formula, symmetry, theory, remark, D_calc [g/cm^3], mean nearest-neighbour (NN) spacing [angstrom], a-axis lattice constant [angstrom], min. NN distance for Fe [angstrom], experimental value
iron telluride FeTe, Fm-3m, rev-vdW-DF2, not the ground state, 7.734, 2.700, 5.401, 2.700, "FeTe (tetragonal, P4/nmm): density 6.8 g/cm³ (298 K)"